{"compound": "InP(110) surface carrying 1.4 adsorbed nitrogen atoms per nm², with no adsorbates beforehand", "system": "reaction N(g) → N(surface), A = 1.47 nm² per surface cell", "method": "HSE06//r²SCAN+rVV10", "remark": "r2SCAN+rVV10 missed its lab check on metals; a rebuilt layer, which a real surface needn't reach; this coverage is unstable against its neighbours, or a lower structure was missed", "mean reaction energy between zero coverage and this coverage [eV]": -4.06}
{"compound": "non-crystalline In–Ga–Zn oxide with [In]:[Ga]:[Zn] = 1:4:1", "system": "Ga atom (bonded to 4 O at 1.82 to 1.88 Å) (the 2nd highest in coupling of 3 such), no defects, quench #6", "method": "r²SCAN with semicore states", "remark": "such values missed their lab check; a learned potential made the glass; the sign means little, as η is near 1", "quadrupole interaction constant C_Q of the ⁷¹Ga nucleus [MHz]": -12.9}
{"compound": "an O vacancy in amorphous In-Ga oxide (In:Ga = 1:1)", "system": "mean over sites", "method": "DD-PBE0 + transition-state theory with r²SCAN prefactors", "remark": "a learned potential made the glass; not checked against measurements; in r2SCAN it would probably ionise first at most sites; a larger cell would probably lower r2SCAN's barrier at most sites", "log10 of the vacancy hop rate (s⁻¹), lowest-barrier hop, charge state 0, 400 °C": 0.3}
{"compound": "the L10 TiAl(101) / 2.9 O atoms per nm² / L10 TiAl(101) junction", "system": "listed from the bottom up, close-packed rows parallel, the two leads aligned", "method": "LDA + Landauer transport", "remark": "the same calculation in r2SCAN missed its lab check on sharp joins of pure metals; an idealized interface; its magnetic state is unsure", "RA [fΩ m²]": 1.69, "mean reflection coefficient for electrons [%]": 59.5, "areal Landauer conductance [×10¹⁵ S/m²]": 0.3529}